tetragonal ScHfZnCd in P4mm, #99 was studied in PET-OMat-S (machine-learned potential), where its C44 equals 65.64 GPa, its ν_H equals 0.346, its longitudinal wave speed c_L in a polycrystal equals 3.856 km/s, its polycrystalline transverse sound velocity equals 1.873 km/s and its Debye temperature from elastic constants equals 230.8 K.

monoclinic Pb7Sn3 in C2/m, #12 (in the In7Sn3 lattice) was studied in hybrid DFT (HSE06) (remark: doubtful), where its DOS near E_F (about ±0.2 eV) equals 0.400 states/eV per atom.

A15 V3Au (-1.6% (110) biaxial strain) was studied in DFT (r2SCAN), where its softest optical mode frequency at q = 0 (negative if unstable) equals 79.18 cm-1.

chalcopyrite CuTlTe2 was studied in DFT (LDA), where its C33 equals 62.82 GPa, its C44 equals 23.33 GPa, its ν_H equals 0.346, its longitudinal wave speed c_L in a polycrystal equals 3.161 km/s, its polycrystalline transverse sound velocity equals 1.532 km/s and its Debye temperature from elastic constants equals 164.3 K.

Within DFT (r2SCAN), trigonal Sn7Ge4Si in P3m1, #156 ((0001) biaxial strain, ε_∥ = +2.4%, ε_⊥ = 0) is found to have a nearest-neighbor distance averaged over all atoms of 2.690 Å, a minimum first-shell distance around Sn of 2.634 Å and a distance from Sn to its farthest first-shell neighbor of 2.842 Å.

Within hybrid DFT (HSE06), tetragonal GdSnAl3 in I4mm, #107 is found to have a computed E_gap of 0.0 eV.

orthorhombic HgMn3STe3 in Amm2, #38 (in the HgZn3STe3 lattice) was studied in r²SCAN+rVV10, where its magnetization M equals 1.9 μ_B/atom.

Within DFT (r2SCAN), Ba2Mg2As2O in I4/mmm is found to have an E_f of -1.6 eV/atom.

Within DFT (r2SCAN), Ca3WO6 in C2/m (+3% uniaxial strain along [100], other dimensions held) is found to have a computed direct band gap of 3.493 eV.

Within DFT (r2SCAN), tetragonal Zn2SSe in I41/amd, #141 (under 2 GPa pressure) is found to have a softest optical mode frequency at q = 0 (negative if unstable) of -34.49 cm-1.

Within HSEsol+SOC, orthorhombic Cs2Li4BiSb in Pmm2, #25 is found to have an electron band mass of 0.20 m_0.

Within hybrid DFT (HSE06), TlNaAg2Se2 in P-3m1 is found to have a computed direct band gap of 0.716 eV.